Crystal, Space group, Case, Functional, Isomer shift (IS) at the Sb site relative to InSb [mm/s], Quadrupole coupling eQV_zz at the Sb site [mm/s], Principal component of the electric field gradient at the antimony site [×10²¹ V/m²], Sb quadrupolar asymmetry parameter ηQ
O4 Sb1 Ta1, Pnna, Mössbauer signal from 121Sb nuclei, r²SCAN, -5.60, 14.79, -33.7, 0.36
Dy4 Ga1 S9 Sb1, Aea2, Mössbauer signal from 121Sb nuclei, r²SCAN, -4.57, 11.19, -25.5, 0.65
LaNiSb (lanthanum nickel antimonide), P63/mmc, Mössbauer signal from 121Sb nuclei, r²SCAN, 2.18, 1.96, -4.48, 0.00
BaCuBiSb (barium copper bismuth antimonide), P4/nmm, Mössbauer signal from 121Sb nuclei, r2SCAN+rVV10, 0.92, -2.49, 5.68, 0.00